When the recoil ejection of SH from the surface of MoS<sub>2</sub> monolayer with 1.4 added H atoms/nm² (1.40 nm² cell, 0 K, one simulation of a 3.371 eV kick along the outward normal to the whole SH unit, which is anchored by 3 S-Mo bonds and whose S sits 1.06 Å below the top atom) is calculated with r2SCAN molecular dynamics, the pull-back force on SH at 13.64 fs is 2.20 eV/Å, the pull-back force on SH at 26.84 fs is 1.69 eV/Å, the pull-back force on SH at 46.64 fs is 1.12 eV/Å, the pull-back force on SH at 71.46 fs is 0.59 eV/Å and the pull-back force on SH at 106.66 fs is 0.25 eV/Å.